Crystal & Symmetry & System & Functional & Remark & Result \\
\hline
Zr5TiN6 & P-3m1 & - & isotropic Eliashberg theory in r2SCAN & - & superconducting transition temperature from isotropic Eliashberg theory 13.2 K \\
CaMnGe & Pnma & - & r²SCAN & - & magnetization M 0.00 μB per atom \\
MgMoO$_{4}$ & P2$_{1}$/c & temperature: 300 & Boltzmann equation in r2SCAN+U & - & average lattice thermal conductivity at 300 K from the Boltzmann transport equation with r2SCAN+U 0.88 W/(m·K); lowest directional κ$_{L}$ at 300 K (r2SCAN+U, phonon BTE) 0.79 W/(m·K); κ$_{L}$,max/κ$_{L}$,min at 300 K from the r²SCAN+U phonon BTE 1.22; average frequency-normalised phonon broadening at 300 K at the r2SCAN+U level 7.2 %; relative coherence contribution to the lattice thermal conductivity at 300 K (r2SCAN+U) 70 % \\
Ca13Zr2Ir2 & I4/mmm & - & r²SCAN & - & atomic volume 36.9 Å³ per atom \\
Ni$_{9}$O$_{14}$ & P-1 & - & r2SCAN+U & without scattering by spins & lattice thermal conductivity along the most conductive direction at 300 K (BTE, r2SCAN+U) 23.28 W/(m·K); κ$_{l}$,avg (300 K, isotopically pure, BTE, r²SCAN+U) 17.89 W/(m·K) \\
La$_{2}$RhSi$_{3}$ & P6/mmm & - & r2SCAN, from the optical spectrum & - & plasma frequency of the conduction electrons 2.66 eV \\
InGaAl2N4 & P-4m2 & - & r²SCAN & - & optical dielectric constant calculated with r2SCAN 5.22 \\
Zn4BeS5 & I-4m2 & - & HSE06 & - & theoretical electronic band gap 3.67 eV \\
ordered Mg$_{0.25}$Zn$_{0.75}$Te & I-42m & temperature: 900, bands: hse06, doping: 19 & Boltzmann transport with scattering in proportion to the density of states (r2SCAN's bands fitted to HSE06's, with spin-orbit coupling) & - & Seebeck coefficient at 900 K and an electron concentration of 10¹⁹ cm⁻³ (scattering rate proportional to the DOS) -146 μV K⁻¹; p-type Seebeck coefficient S (10¹⁹ cm⁻³, 900 K, DOS-proportional scattering) 368 μV K⁻¹ \\
BaRuIrB$_{2}$ & I-4m2 & - & r²SCAN & - & magnetization M 0.00 μB per atom \\
CaTl$_{2}$ & P6$_{3}$/mmc & - & r²SCAN & - & theoretical electronic band gap 0.00 eV \\
TlTaW2Se6 & P-62m & - & r2SCAN+rVV10 & - & magnetization M 0.00 μB per atom \\